- Y3Co2Zn (P4/mmm): PBEsol bulk modulus 83 GPa
- Mg$_{2}$ScAl (P4/mmm): PBEsol bulk modulus 58 GPa
- Ru$_{4}$Ni$_{2}$AlGa$_{5}$ (I4mm): r2SCAN bulk modulus 204 GPa
- Mg$_{2}$AgZn$_{2}$Hg (C2/m): PET-MAD-S 1.6 (machine-learned potential) bulk modulus 72 GPa
- CaLaAgSe$_{3}$ (P2$_{1}$/m): PET-OMat-S (machine-learned potential) bulk modulus 46 GPa
- Mg$_{3}$ZnCl$_{8}$ (C2): PBEsol bulk modulus 4 GPa
- Sr$_{2}$TeI$_{2}$ (P$\bar{3}$m1): vdW-DF-cx bulk modulus 17 GPa
- Sc2InY2N5 (C2/m): PET-OMAD-S (machine-learned potential) bulk modulus 171 GPa
- AsAt$_{3}$ (R$\bar{3}$): LDA bulk modulus 17 GPa
- Cd$_{2}$HgZnS$_{4}$ (P$\bar{4}$m2): LDA bulk modulus 72 GPa
- BaNi$_{2}$Cu$_{3}$ (P6/mmm): PET-OMat-S (machine-learned potential) bulk modulus 87 GPa
- Ti$_{7}$Ge (Pm$\bar{3}$): MACE-MPA-0 (machine-learned potential) bulk modulus 112 GPa
- CaRuCoAs$_{2}$ (I$\bar{4}$m2): MACE-MPA-0 (machine-learned potential) (remark: doubtful: it relaxed to a cell whose proportions differ from the given one's by over 8%) bulk modulus 66 GPa
- Ta3B2S (P63/mmc): MACE-MPA-0 (machine-learned potential) bulk modulus 240 GPa
- K$_{2}$SrNi$_{2}$S$_{4}$ (C2/m): MACE-MPA-0 (machine-learned potential) bulk modulus 15 GPa
- Ti$_{3}$Ir$_{2}$PdGaAl$_{2}$ (Amm2): SevenNet-l3i5 (machine-learned potential) bulk modulus 155 GPa